| crystal | space group | case | theory | ¹³C Fermi contact term a [MHz] | ¹³C anisotropic hyperfine parameter b (A∥ = a + 2b) [MHz] | Voronoi spin population of the atom [electrons] |
|---|---|---|---|---|---|---|
| 3C-SiC | F-43m | vacancy of C next to a vacancy of C, 3C polytype, charge +1, spin 1/2, about Cs symmetry, nucleus: C with 4 Si at 1.87 to 1.90 Å, 1.87 Å from the atom with the most spin, mean of 2 alike, the higher in isotropic coupling's size of 2 such | DD-PBE0 on HSE06 geometries | 25.2 | 5.67 | 0.057 |